DFT results

With DFT-LDA, we obtain for tetragonal Ni<sub>4</sub>BP (P4/mmm, No. 123) a formation energy from the elements of -0.42 eV per atom.
Calculations on cubic Ir<sub>2</sub>CuRu (Fm-3m, No. 225) with MS-B86bl yield a formation energy from the elements of 0.42 eV per atom.